Computed values

- amorphous SiO2 with 4.1 OH per nm², reaction O-H* + Ti(NMe2)4 → O-Ti(NMe2)3* + HNMe2 (Ti(NMe2)4 = tetrakis(dimethylamido)titanium) at a full inhibitor layer of bis(dimethylamino)dimethylsilane (bound by SiMe2(NMe2)2 + H* → SiC4H12N* + C2H7N; 2.1 per nm²), less one molecule per cell,, 1.45 nm² cell: optB88-vdW//r2SCAN+rVV10 (remark: not checked against measurements; one patch of a glass that a learned potential made; the reference layer relaxed to a lower form; the slab has a lower form) transition-state energy (relative to the separated reactants) -0.98 eV, activation barrier (from the adsorbed state) 0.04 eV, shift of the transition-state energy by the inhibitor (inhibited less uninhibited surface, each at its best site) 0.66 eV, reaction energy (from the separated reactants to the adsorbed products) -1.79 eV, reaction energy (from the separated reactants to the separated products) -1.44 eV